Relaxed structures from a DFT study of interstitial F at the C core of the basal 90° Shockley partial in SiC (P63mc)

They can include metastable forms and reference structures, such as a clean host or a free molecule. Learned potentials proposed many of the starting structures, and made any amorphous part.

The defect in the dipole's cell (C448FSi448, net moment 1 μB), relaxed in r2SCAN:
897
Lattice="19.5527 -20.1928 -1.5565 17.7566 20.1928 1.5522 0 0 12.3107" pbc="T T T"
C 8.895 -5.502 -0.071
C 17.579 -17.965 -0.01
Si 19.37 -17.342 -0.003
C 19.456 -15.449 -0.004
Si 15.94 -14.796 -0.008
Si 21.245 -14.824 -0.003
C 15.971 -12.906 -0.009
C 21.285 -12.921 -0.007
Si 14.207 -12.277 -0.011
Si 19.513 -12.288 -0.008
Si 24.854 -12.307 -0.013
C 14.206 -10.404 -0.014
C 19.522 -10.396 -0.01
C 24.866 -10.396 -0.01
Si 12.43 -9.793 -0.016
Si 17.744 -9.766 -0.012
Si 23.085 -9.754 -0.009
Si 28.434 -9.757 -0.012
C 12.414 -7.92 -0.023
C 17.722 -7.874 -0.014
C 23.077 -7.844 -0.01
C 28.443 -7.828 -0.007
Si 8.885 -7.352 -0.038
Si 14.173 -7.288 -0.015
Si 19.491 -7.241 -0.012
Si 24.858 -7.196 -0.008
Si 30.235 -7.203 -0.016
C 14.133 -5.412 -0.013
C 19.437 -5.351 -0.012
C 24.829 -5.284 -0.004
C 30.261 -5.287 -0.02
Si 10.656 -4.899 -0.034
Si 5.412 -4.811 -0.022
Si 15.876 -4.75 -0.013
Si 21.202 -4.706 -0.012
Si 32.081 -4.688 -0.01
Si 26.619 -4.617 0.031
C 10.695 -3.071 -0.043
C 5.497 -2.923 -0.015
C 15.774 -2.857 -0.007
C 21.086 -2.811 -0.015
C 32.162 -2.783 -0.014
Si 13.986 -2.258 -0.012
Si 3.794 -2.239 0.014
Si 19.266 -2.198 -0.012
Si 24.642 -2.115 0.01
Si 30.374 -2.107 -0.028
C 13.745 -0.367 0.006
C 19.054 -0.313 -0.009
C 36.009 -0.303 -0.001
Si 11.927 0.227 0.024
C 26.563 -2.683 0.091
C 4.063 -0.348 0.076
Si 5.952 0.226 0.133
F 8.507 0.139 0.223
Si 27.169 0.537 0.37
C 8.107 -2.975 1.333
Si 8.042 -4.847 1.443
Si 25.078 0.534 1.401
C 20.231 -17.98 1.539
C 22.121 -15.465 1.538
C 16.807 -15.433 1.531
Si 18.585 -14.809 1.532
Si 23.92 -14.848 1.533
C 13.326 -12.884 1.528
C 18.624 -12.913 1.531
C 23.955 -12.936 1.529
Si 16.858 -12.282 1.528
Si 22.179 -12.294 1.531
C 11.55 -10.412 1.524
C 16.861 -10.399 1.526
C 22.192 -10.393 1.53
C 27.54 -10.403 1.527
Si 9.773 -9.808 1.522
Si 15.086 -9.779 1.525
Si 20.409 -9.762 1.529
Si 25.76 -9.751 1.529
C 9.765 -7.943 1.508
C 15.065 -7.896 1.522
C 20.392 -7.862 1.527
C 25.762 -7.829 1.531
Si 11.531 -7.329 1.522
Si 16.826 -7.258 1.525
Si 22.168 -7.225 1.529
Si 27.549 -7.185 1.536
C 11.509 -5.468 1.522
C 6.268 -5.443 1.513
C 16.774 -5.372 1.525
C 22.119 -5.33 1.528
C 27.557 -5.266 1.547
Si 13.238 -4.786 1.519
Si 18.527 -4.726 1.526
Si 23.892 -4.675 1.532
Si 29.385 -4.654 1.533
C 2.89 -2.871 1.545
C 13.153 -2.887 1.527
C 18.412 -2.832 1.527
C 23.775 -2.781 1.533
C 29.454 -2.758 1.534
Si 6.383 -2.353 1.534
Si 11.368 -2.314 1.505
Si 16.608 -2.216 1.531
Si 21.939 -2.174 1.528
Si 33.116 -2.173 1.529
C 11.05 -0.404 1.545
C 16.379 -0.33 1.543
C 21.692 -0.292 1.525
C 33.359 -0.28 1.503
Si 19.893 0.329 1.533
Si 35.16 0.336 1.528
Si 29.925 0.395 1.525
C 14.377 2.178 1.541
C 19.725 2.221 1.536
C 24.911 2.386 1.549
Si 10.771 2.81 1.539
Si 16.152 2.822 1.538
Si 21.469 2.865 1.536
Si 31.858 2.894 1.546
C 5.253 4.697 1.548
C 10.702 4.694 1.537
C 16.067 4.713 1.539
C 21.396 4.749 1.542
C 31.921 4.779 1.545
Si 7.058 5.314 1.524
Si 12.479 5.333 1.539
Si 17.838 5.355 1.539
Si 23.147 5.403 1.549
Si 28.426 5.457 1.548
C 7.079 7.235 1.534
C 12.45 7.238 1.541
C 17.799 7.251 1.541
C 23.119 7.282 1.546
C 28.426 7.321 1.542
Si 10.658 7.861 1.54
Si 16.014 7.871 1.542
Si 21.342 7.887 1.543
Si 26.651 7.915 1.547
C 10.659 9.778 1.544
C 16.008 9.766 1.544
C 21.33 9.765 1.542
C 26.645 9.775 1.537
Si 14.231 10.405 1.544
Si 19.559 10.396 1.543
Si 24.869 10.383 1.539
C 14.252 12.311 1.548
C 19.573 12.287 1.545
C 24.868 12.251 1.533
Si 16.041 12.931 1.547
Si 21.349 12.899 1.542
C 21.392 14.781 1.544
Si 27.661 -2.092 1.607
C 1.345 -0.317 1.556
Si 3.155 0.301 1.575
Si 14.553 0.285 1.557
Si 9.323 0.373 1.589
C 3.357 2.193 1.562
C 8.983 2.215 1.551
C 30.083 2.288 1.559
Si 5.188 2.793 1.563
Si 26.662 2.991 1.601
C 26.665 4.846 1.573
C 16.096 14.824 1.551
Si 17.892 15.45 1.552
C 18.004 17.346 1.56
Si 16.256 17.994 1.556
C 28.155 -0.239 1.737
C 6.701 -0.527 1.837
C 8.22 -0.533 2.653
Si 8.803 -2.35 2.924
Si 8.882 -7.334 3.04
C 8.877 -5.469 3.012
Si 10.618 -4.832 3.042
C 10.571 -2.934 3.047
Si 24.683 -2.119 3.042
C 24.41 -0.237 2.998
C 30.818 -0.248 3.016
Si 22.554 0.36 3.044
Si 7.928 2.78 3.046
C 17.574 -17.965 3.07
Si 19.366 -17.342 3.076
C 19.453 -15.448 3.073
Si 15.95 -14.783 3.07
Si 21.242 -14.822 3.075
C 15.978 -12.898 3.069
C 21.283 -12.92 3.071
Si 14.209 -12.279 3.068
Si 19.512 -12.288 3.07
Si 24.853 -12.304 3.067
C 14.208 -10.406 3.065
C 19.521 -10.396 3.068
C 24.866 -10.394 3.068
Si 12.433 -9.797 3.062
Si 17.743 -9.768 3.066
Si 23.084 -9.754 3.068
Si 28.433 -9.755 3.069
C 12.42 -7.929 3.054
C 17.722 -7.875 3.064
C 23.077 -7.843 3.068
C 28.442 -7.827 3.076
Si 14.174 -7.285 3.057
Si 19.49 -7.242 3.066
Si 24.859 -7.197 3.069
Si 30.235 -7.203 3.077
C 14.133 -5.405 3.054
C 19.436 -5.352 3.065
C 24.832 -5.288 3.068
C 30.263 -5.287 3.085
Si 5.411 -4.818 3.066
Si 15.874 -4.747 3.062
Si 21.2 -4.708 3.066
Si 32.088 -4.696 3.076
Si 26.622 -4.619 3.075
C 5.498 -2.945 3.077
C 15.766 -2.852 3.066
C 21.08 -2.815 3.065
C 32.182 -2.801 3.08
C 26.572 -2.687 3.078
Si 13.973 -2.25 3.069
Si 3.785 -2.248 3.086
Si 19.263 -2.199 3.066
Si 30.412 -2.111 3.071
C 13.678 -0.366 3.113
C 3.953 -0.347 3.129
C 19.042 -0.315 3.063
C 35.998 -0.302 3.078
Si 0.5 0.321 3.097
Si 17.241 0.312 3.071
Si 32.562 0.361 3.054
C 6.065 2.144 3.099
C 11.665 2.127 3.091
C 17.069 2.205 3.073
C 22.355 2.247 3.077
C 32.71 2.255 3.079
C 27.526 2.377 3.148
Si 2.487 2.831 3.102
Si 13.458 2.787 3.087
Si 18.825 2.844 3.072
Si 24.071 2.929 3.098
Si 34.485 2.87 3.08
Si 29.277 2.999 3.093
C 7.947 4.681 3.061
C 13.379 4.686 3.079
C 18.741 4.73 3.077
C 24.031 4.801 3.099
C 29.3 4.85 3.083
Si 9.76 5.298 3.076
Si 15.16 5.338 3.081
Si 20.501 5.374 3.08
Si 25.783 5.444 3.106
Si 31.071 5.435 3.083
C 9.76 7.221 3.08
C 15.124 7.241 3.081
C 20.463 7.262 3.081
C 25.77 7.31 3.09
Si 7.978 7.871 3.078
Si 13.336 7.867 3.083
Si 18.684 7.879 3.08
Si 23.994 7.904 3.084
Si 29.311 7.917 3.081
C 13.334 9.772 3.085
C 18.673 9.765 3.081
C 23.985 9.77 3.078
Si 11.555 10.423 3.084
Si 16.9 10.4 3.082
Si 22.214 10.393 3.08
C 11.569 12.346 3.086
C 16.92 12.298 3.085
C 22.222 12.274 3.08
Si 18.701 12.918 3.085
Si 23.997 12.876 3.071
Si 13.367 12.953 3.085
C 18.755 14.808 3.088
C 13.412 14.853 3.087
Si 20.541 15.428 3.086
Si 15.222 15.468 3.089
C 15.327 17.366 3.091
Si 18.912 17.979 3.098
Si 5.738 0.248 3.194
Si 11.808 0.222 3.161
Si 27.875 0.564 3.443
Si 8.275 0.219 4.399
C 8.05 -3.009 4.503
Si 29.969 0.54 4.474
C 20.227 -17.978 4.616
Si 22.033 -17.358 4.624
C 22.118 -15.462 4.615
C 16.805 -15.435 4.61
Si 18.585 -14.81 4.613
Si 23.916 -14.844 4.612
C 13.323 -12.891 4.607
C 18.624 -12.913 4.61
C 23.953 -12.934 4.607
Si 16.858 -12.282 4.608
Si 22.178 -12.293 4.609
C 11.55 -10.412 4.6
C 16.861 -10.399 4.606
C 22.191 -10.393 4.607
C 27.54 -10.404 4.606
Si 9.773 -9.808 4.595
Si 15.086 -9.776 4.602
Si 20.41 -9.761 4.606
Si 25.761 -9.75 4.607
C 9.766 -7.943 4.578
C 15.064 -7.892 4.598
C 20.394 -7.86 4.605
C 25.761 -7.827 4.609
Si 11.53 -7.325 4.583
Si 16.825 -7.257 4.601
Si 22.171 -7.222 4.606
Si 27.545 -7.176 4.615
C 6.257 -5.466 4.598
C 11.509 -5.46 4.572
C 16.773 -5.372 4.6
C 22.126 -5.324 4.605
C 27.535 -5.242 4.626
Si 8.018 -4.868 4.556
Si 13.249 -4.799 4.594
Si 18.527 -4.727 4.603
Si 23.904 -4.668 4.605
Si 29.339 -4.603 4.61
C 2.887 -2.867 4.624
C 13.181 -2.917 4.6
C 18.411 -2.834 4.604
C 23.81 -2.765 4.596
C 29.337 -2.629 4.606
Si 11.413 -2.365 4.613
Si 6.364 -2.302 4.623
Si 16.61 -2.218 4.604
Si 21.951 -2.172 4.597
Si 33.127 -2.174 4.611
C 1.344 -0.317 4.648
C 16.399 -0.331 4.607
C 21.693 -0.293 4.573
C 33.359 -0.282 4.609
Si 14.587 0.287 4.62
Si 19.893 0.328 4.591
Si 35.157 0.337 4.621
Si 25.118 0.387 4.597
C 8.777 2.09 4.55
C 3.361 2.191 4.649
C 14.4 2.181 4.615
C 19.721 2.22 4.609
C 24.958 2.285 4.63
C 30.141 2.39 4.622
Si 10.677 2.689 4.612
Si 16.164 2.825 4.614
Si 21.463 2.865 4.612
Si 31.892 2.936 4.62
C 10.653 4.624 4.616
C 5.252 4.698 4.632
C 16.074 4.715 4.616
C 21.394 4.751 4.618
C 26.663 4.833 4.648
C 31.941 4.808 4.62
Si 7.056 5.318 4.613
Si 12.453 5.3 4.617
Si 17.842 5.357 4.617
Si 23.141 5.416 4.625
Si 28.426 5.446 4.631
C 7.078 7.238 4.618
C 12.437 7.22 4.618
C 17.801 7.252 4.619
C 23.115 7.29 4.622
C 28.426 7.314 4.622
Si 10.654 7.862 4.619
Si 16.016 7.872 4.619
Si 21.34 7.891 4.62
Si 26.652 7.914 4.625
C 10.659 9.778 4.622
C 16.008 9.767 4.621
C 21.328 9.768 4.618
C 26.644 9.774 4.614
Si 14.231 10.408 4.622
Si 19.558 10.397 4.62
Si 24.87 10.386 4.615
C 14.252 12.314 4.624
C 19.572 12.286 4.622
C 24.869 12.257 4.61
Si 16.041 12.932 4.624
Si 21.348 12.898 4.62
C 16.096 14.826 4.627
C 21.39 14.778 4.622
Si 17.892 15.451 4.628
C 18.002 17.349 4.635
Si 16.252 17.995 4.632
Si 27.38 -2.064 4.673
C 6.539 -0.401 4.747
Si 3.156 0.299 4.68
Si 5.193 2.793 4.651
Si 26.668 2.972 4.675
C 11.012 -0.531 4.811
C 26.893 -0.232 4.798
C 9.481 -0.555 5.529
Si 8.971 -2.391 5.978
C 17.578 -17.965 6.147
Si 15.94 -14.796 6.147
C 15.971 -12.906 6.146
C 21.284 -12.92 6.149
Si 14.207 -12.277 6.143
Si 19.513 -12.288 6.148
Si 24.853 -12.307 6.145
C 14.206 -10.405 6.14
C 19.522 -10.396 6.145
C 24.866 -10.396 6.146
Si 12.431 -9.794 6.137
Si 17.744 -9.767 6.143
Si 23.084 -9.754 6.146
Si 28.434 -9.757 6.144
C 12.415 -7.922 6.128
C 17.723 -7.874 6.14
C 23.077 -7.843 6.146
C 28.443 -7.828 6.149
Si 8.884 -7.355 6.117
Si 14.173 -7.286 6.136
Si 19.491 -7.241 6.143
Si 24.858 -7.196 6.148
Si 30.235 -7.203 6.14
C 8.89 -5.506 6.089
C 14.133 -5.409 6.135
C 19.439 -5.351 6.141
C 30.261 -5.286 6.136
Si 10.646 -4.892 6.127
Si 5.404 -4.819 6.135
Si 15.877 -4.75 6.139
Si 21.203 -4.706 6.142
Si 32.081 -4.688 6.145
C 10.654 -3.06 6.131
C 5.476 -2.938 6.14
C 15.778 -2.858 6.143
C 21.088 -2.811 6.138
C 32.163 -2.783 6.141
Si 13.993 -2.256 6.143
Si 19.27 -2.198 6.14
Si 30.375 -2.107 6.128
C 19.059 -0.313 6.14
C 24.232 -0.261 6.1
C 30.641 -0.216 6.08
Si 17.248 0.311 6.148
Si 22.488 0.351 6.124
Si 32.496 0.371 6.127
C 11.692 2.122 6.139
C 22.345 2.246 6.148
Si 7.942 2.736 6.126
Si 13.469 2.796 6.147
C 7.953 4.657 6.145
Si 19.369 -17.342 6.155
C 19.455 -15.449 6.152
Si 21.243 -14.823 6.154
C 24.829 -5.284 6.151
Si 26.619 -4.617 6.186
C 26.563 -2.683 6.246
Si 3.779 -2.241 6.172
Si 24.642 -2.115 6.165
C 13.786 -0.367 6.163
C 4.016 -0.346 6.24
C 36.005 -0.304 6.155
Si 11.988 0.226 6.202
Si 0.49 0.322 6.176
C 6.085 2.147 6.206
C 17.071 2.204 6.153
C 32.698 2.256 6.158
C 27.514 2.353 6.226
Si 18.827 2.841 6.152
Si 24.065 2.933 6.152
Si 29.268 2.946 6.176
Si 34.481 2.867 6.162
C 13.384 4.69 6.153
C 18.742 4.729 6.156
C 24.028 4.802 6.157
C 29.293 4.819 6.169
Si 9.758 5.289 6.153
Si 15.162 5.34 6.154
Si 20.502 5.373 6.158
Si 25.782 5.442 6.18
Si 31.064 5.424 6.161
C 9.759 7.216 6.156
C 15.125 7.242 6.157
C 20.464 7.262 6.159
C 25.769 7.309 6.165
Si 7.978 7.871 6.157
Si 13.336 7.863 6.156
Si 18.685 7.879 6.158
Si 23.994 7.903 6.161
Si 29.311 7.918 6.158
C 13.335 9.768 6.159
C 18.673 9.765 6.159
C 23.984 9.769 6.155
Si 11.557 10.418 6.161
Si 16.9 10.4 6.16
Si 22.212 10.389 6.157
C 11.575 12.335 6.165
C 16.919 12.298 6.163
C 22.218 12.268 6.158
Si 18.7 12.918 6.162
Si 23.992 12.864 6.152
Si 13.37 12.95 6.165
C 13.418 14.849 6.169
C 18.753 14.808 6.165
Si 20.539 15.428 6.164
Si 15.225 15.467 6.168
C 15.333 17.364 6.172
Si 18.909 17.979 6.178
Si 5.873 0.247 6.308
Si 27.169 0.537 6.525
Si 9.41 0.21 7.335
C 8.073 -3.024 7.521
Si 8.031 -4.874 7.611
Si 25.077 0.534 7.556
C 8.978 2.107 7.583
C 20.23 -17.98 7.698
C 22.12 -15.465 7.696
C 16.807 -15.433 7.686
Si 23.921 -14.851 7.692
Si 18.585 -14.809 7.689
C 13.327 -12.884 7.683
C 18.624 -12.913 7.686
C 23.955 -12.938 7.687
Si 16.858 -12.283 7.684
Si 22.179 -12.295 7.688
C 11.551 -10.414 7.678
C 16.862 -10.4 7.681
C 22.192 -10.394 7.685
C 27.541 -10.406 7.683
Si 9.774 -9.812 7.675
Si 15.086 -9.78 7.679
Si 20.41 -9.762 7.684
Si 25.761 -9.752 7.685
C 9.768 -7.95 7.66
C 15.067 -7.898 7.673
C 20.392 -7.862 7.683
C 25.763 -7.83 7.686
Si 11.533 -7.334 7.672
Si 16.827 -7.259 7.678
Si 22.168 -7.225 7.684
Si 27.549 -7.185 7.692
C 6.257 -5.46 7.67
C 11.515 -5.476 7.67
C 16.778 -5.374 7.677
C 22.119 -5.33 7.684
C 27.557 -5.266 7.702
Si 13.246 -4.795 7.673
Si 18.531 -4.727 7.68
Si 23.892 -4.675 7.687
Si 29.385 -4.654 7.689
C 2.88 -2.874 7.702
C 13.177 -2.902 7.68
C 18.42 -2.834 7.679
C 23.775 -2.781 7.688
C 29.454 -2.758 7.689
Si 6.363 -2.367 7.676
Si 11.403 -2.324 7.664
Si 16.622 -2.218 7.68
Si 21.939 -2.175 7.683
Si 33.116 -2.173 7.685
C 11.161 -0.43 7.724
C 1.331 -0.318 7.717
C 16.409 -0.332 7.692
C 21.691 -0.293 7.68
C 33.358 -0.281 7.659
Si 3.133 0.302 7.738
Si 14.599 0.286 7.708
Si 19.892 0.328 7.687
Si 35.158 0.336 7.685
Si 29.926 0.395 7.68
C 3.348 2.195 7.721
C 14.39 2.179 7.693
C 19.724 2.22 7.691
C 30.083 2.288 7.714
C 24.91 2.386 7.704
Si 5.178 2.799 7.721
Si 10.76 2.762 7.672
Si 16.159 2.824 7.692
Si 21.469 2.865 7.691
Si 31.858 2.893 7.701
C 5.247 4.701 7.707
C 10.692 4.665 7.689
C 16.071 4.714 7.694
C 21.396 4.749 7.698
C 26.665 4.846 7.728
C 31.922 4.779 7.7
Si 7.055 5.313 7.683
Si 12.473 5.32 7.694
Si 17.84 5.356 7.694
Si 23.147 5.403 7.704
Si 28.426 5.457 7.703
C 7.078 7.234 7.693
C 12.446 7.23 7.696
C 17.8 7.251 7.696
C 23.119 7.282 7.7
C 28.426 7.321 7.697
Si 10.656 7.858 7.696
Si 16.015 7.871 7.697
Si 21.342 7.887 7.698
Si 26.651 7.914 7.701
C 10.659 9.776 7.7
C 16.008 9.766 7.699
C 21.329 9.764 7.697
C 26.645 9.774 7.69
Si 14.231 10.404 7.7
Si 19.558 10.395 7.698
Si 24.868 10.381 7.694
C 24.867 12.248 7.689
C 14.252 12.31 7.703
C 19.571 12.285 7.7
Si 16.041 12.93 7.703
Si 21.347 12.896 7.697
C 16.095 14.824 7.706
C 21.386 14.776 7.7
Si 17.891 15.449 7.706
C 18.001 17.345 7.714
Si 16.254 17.994 7.711
Si 27.661 -2.092 7.762
Si 26.662 2.991 7.756
C 6.691 -0.523 7.88
C 28.155 -0.239 7.892
C 8.19 -0.504 8.514
Si 8.821 -2.326 9.072
Si 7.951 2.717 9.149
C 17.574 -17.964 9.226
Si 19.366 -17.341 9.233
C 19.453 -15.448 9.229
Si 15.95 -14.783 9.226
Si 21.242 -14.822 9.231
C 15.978 -12.898 9.224
C 21.283 -12.92 9.226
Si 14.21 -12.279 9.223
Si 19.512 -12.288 9.226
Si 24.857 -12.311 9.222
C 14.209 -10.407 9.22
C 19.521 -10.396 9.223
C 24.869 -10.398 9.224
Si 12.434 -9.8 9.216
Si 17.743 -9.768 9.221
Si 23.086 -9.756 9.224
Si 28.434 -9.757 9.223
C 12.422 -7.933 9.207
C 17.721 -7.875 9.219
C 23.077 -7.845 9.223
C 28.443 -7.828 9.231
Si 8.884 -7.35 9.194
Si 14.178 -7.292 9.21
Si 19.49 -7.242 9.221
Si 24.859 -7.198 9.224
Si 30.235 -7.203 9.232
C 8.881 -5.495 9.165
C 14.143 -5.418 9.204
C 19.436 -5.353 9.221
C 24.832 -5.288 9.224
C 30.263 -5.287 9.24
Si 5.407 -4.823 9.218
Si 10.62 -4.849 9.187
Si 15.882 -4.751 9.214
Si 21.2 -4.708 9.222
Si 32.088 -4.696 9.231
Si 26.622 -4.619 9.231
C 10.59 -2.969 9.183
C 5.488 -2.947 9.226
C 15.789 -2.858 9.215
C 21.081 -2.816 9.221
C 32.182 -2.801 9.236
C 26.571 -2.687 9.233
Si 3.78 -2.252 9.24
Si 14.007 -2.255 9.215
Si 19.265 -2.2 9.222
Si 24.682 -2.119 9.197
Si 30.412 -2.111 9.226
C 19.046 -0.316 9.221
C 35.996 -0.302 9.237
C 24.409 -0.237 9.153
C 30.818 -0.249 9.171
Si 17.247 0.31 9.231
Si 22.553 0.36 9.2
Si 32.562 0.361 9.21
C 6.073 2.123 9.238
C 11.68 2.116 9.23
C 17.07 2.204 9.23
C 22.354 2.246 9.233
C 32.71 2.255 9.235
Si 13.462 2.788 9.235
Si 18.825 2.843 9.229
Si 34.485 2.87 9.237
Si 29.277 2.998 9.249
C 7.958 4.641 9.198
C 13.382 4.685 9.233
C 18.741 4.73 9.233
C 29.3 4.85 9.238
Si 9.762 5.282 9.225
Si 15.161 5.338 9.234
Si 20.501 5.373 9.235
Si 31.071 5.435 9.238
C 9.76 7.212 9.234
C 15.124 7.241 9.236
C 20.464 7.261 9.236
C 25.77 7.31 9.245
Si 7.979 7.866 9.233
Si 13.335 7.863 9.237
Si 18.684 7.878 9.235
Si 23.994 7.902 9.239
Si 29.311 7.916 9.236
C 13.333 9.77 9.239
C 18.673 9.764 9.237
C 23.984 9.767 9.233
Si 11.555 10.422 9.239
Si 16.9 10.4 9.238
Si 22.212 10.389 9.235
C 11.569 12.346 9.242
C 16.919 12.297 9.24
C 22.217 12.268 9.235
Si 18.699 12.917 9.24
Si 23.992 12.866 9.228
Si 13.367 12.953 9.24
C 18.751 14.806 9.244
C 13.412 14.853 9.242
Si 20.536 15.425 9.242
Si 15.222 15.468 9.245
C 15.327 17.366 9.247
C 3.96 -0.353 9.276
C 13.753 -0.368 9.252
Si 5.754 0.225 9.304
Si 11.913 0.212 9.268
Si 0.498 0.321 9.259
C 27.526 2.377 9.303
Si 2.487 2.83 9.262
Si 24.07 2.929 9.254
C 24.03 4.8 9.254
Si 25.783 5.444 9.261
Si 18.905 17.978 9.256
Si 27.875 0.564 9.598
Si 8.351 0.187 10.291
C 8.037 -3.051 10.619
Si 29.968 0.54 10.629
C 9.768 -7.948 10.736
Si 11.532 -7.33 10.737
C 6.252 -5.474 10.75
C 11.518 -5.468 10.723
Si 8.016 -4.891 10.696
Si 13.266 -4.818 10.744
C 13.232 -2.949 10.742
Si 11.481 -2.414 10.732
C 21.692 -0.293 10.731
C 8.815 2.059 10.677
Si 10.688 2.681 10.744
C 20.232 -17.978 10.77
C 22.121 -15.464 10.768
C 16.805 -15.435 10.765
Si 23.922 -14.851 10.764
Si 18.584 -14.81 10.768
C 13.324 -12.891 10.762
C 18.624 -12.913 10.765
C 23.955 -12.938 10.76
Si 16.858 -12.282 10.764
Si 22.18 -12.295 10.764
C 11.551 -10.413 10.756
C 16.861 -10.399 10.761
C 22.192 -10.394 10.763
C 27.54 -10.406 10.759
Si 9.774 -9.811 10.752
Si 15.086 -9.777 10.758
Si 20.41 -9.761 10.762
Si 25.761 -9.751 10.762
C 15.064 -7.894 10.755
C 20.394 -7.86 10.76
C 25.761 -7.828 10.764
Si 16.825 -7.258 10.758
Si 22.171 -7.222 10.762
Si 27.545 -7.176 10.77
C 16.774 -5.373 10.758
C 22.126 -5.325 10.761
C 27.534 -5.242 10.781
Si 18.528 -4.727 10.76
Si 23.904 -4.668 10.761
Si 29.339 -4.603 10.765
C 2.89 -2.868 10.782
C 18.413 -2.834 10.762
C 23.809 -2.765 10.752
C 29.336 -2.629 10.761
Si 6.378 -2.312 10.757
Si 16.614 -2.219 10.763
Si 21.95 -2.173 10.754
Si 33.127 -2.174 10.767
Si 27.379 -2.064 10.828
C 11.146 -0.577 10.822
C 6.621 -0.424 10.827
C 1.357 -0.318 10.805
C 16.403 -0.333 10.772
C 33.359 -0.282 10.765
Si 3.178 0.295 10.834
Si 14.593 0.286 10.78
Si 19.891 0.327 10.751
Si 35.157 0.337 10.778
Si 25.118 0.387 10.753
C 3.372 2.187 10.803
C 14.396 2.18 10.772
C 19.72 2.22 10.767
C 24.957 2.285 10.786
C 30.141 2.39 10.778
Si 5.213 2.774 10.802
Si 16.161 2.824 10.77
Si 21.462 2.865 10.769
Si 31.891 2.936 10.775
Si 26.668 2.972 10.83
C 10.659 4.62 10.765
C 5.261 4.683 10.786
C 16.073 4.714 10.771
C 21.393 4.75 10.774
C 26.663 4.833 10.804
C 31.941 4.808 10.776
Si 7.068 5.292 10.76
Si 12.455 5.298 10.769
Si 17.842 5.356 10.772
Si 23.141 5.416 10.781
Si 28.426 5.446 10.787
C 7.083 7.222 10.769
C 12.438 7.219 10.773
C 17.801 7.251 10.774
C 23.115 7.289 10.778
C 28.427 7.314 10.778
Si 10.655 7.859 10.772
Si 16.016 7.872 10.774
Si 21.34 7.889 10.775
Si 26.652 7.912 10.78
C 10.659 9.776 10.776
C 16.008 9.766 10.776
C 21.327 9.765 10.774
C 26.645 9.772 10.769
Si 14.231 10.407 10.776
Si 19.557 10.396 10.776
Si 24.869 10.381 10.77
C 24.867 12.249 10.765
C 14.252 12.314 10.779
C 19.57 12.285 10.778
Si 16.041 12.931 10.78
Si 21.346 12.895 10.775
C 16.095 14.825 10.783
C 21.386 14.775 10.777
Si 17.891 15.45 10.784
C 18.001 17.348 10.793
Si 16.251 17.995 10.79
C 9.691 -0.872 10.942
C 26.893 -0.232 10.953
Si 9.034 -2.4 12.011
C 30.641 -0.216 12.236
C 24.232 -0.261 12.256
Si 0.498 0.322 12.33
Si 17.239 0.31 12.312
Si 22.489 0.351 12.28
Si 32.495 0.371 12.283
C 11.669 2.126 12.296
C 17.067 2.203 12.311
C 22.345 2.246 12.303
C 32.698 2.256 12.313
Si 7.968 2.713 12.284
Si 2.488 2.833 12.333
Si 13.458 2.793 12.302
Si 18.825 2.841 12.309
Si 24.065 2.934 12.308
Si 29.268 2.946 12.332
Si 34.481 2.867 12.318
C 7.968 4.641 12.299
C 13.381 4.689 12.309
C 18.741 4.728 12.312
C 24.028 4.802 12.313
C 29.294 4.819 12.324
Si 9.766 5.29 12.303
Si 15.161 5.339 12.308
Si 20.501 5.372 12.314
Si 25.783 5.442 12.335
Si 31.064 5.424 12.316
C 9.761 7.216 12.31
C 15.125 7.241 12.312
C 20.464 7.261 12.315
C 25.77 7.308 12.321
Si 7.98 7.867 12.308
Si 13.338 7.865 12.31
Si 18.684 7.878 12.314
Si 23.994 7.902 12.317
Si 29.311 7.918 12.314
C 13.336 9.769 12.313
C 18.673 9.765 12.315
C 23.984 9.768 12.312
Si 11.557 10.418 12.315
Si 16.9 10.4 12.316
Si 22.211 10.387 12.313
C 11.575 12.335 12.319
C 16.919 12.298 12.318
C 22.215 12.265 12.313
Si 18.701 12.918 12.318
Si 23.989 12.859 12.306
Si 13.37 12.95 12.32
C 13.418 14.849 12.324
C 18.753 14.808 12.321
Si 20.54 15.429 12.32
Si 15.225 15.467 12.323
C 15.333 17.364 12.328
Si 18.912 17.979 12.335
C 6.116 2.128 12.362
C 27.514 2.353 12.382
